compound  case  functional  VBM depth below vacuum [eV]
layered alpha-LiAlO$_{2}$  (11$\bar{2}$0)-oriented surface, 5.6 Å slab  PBE  5.88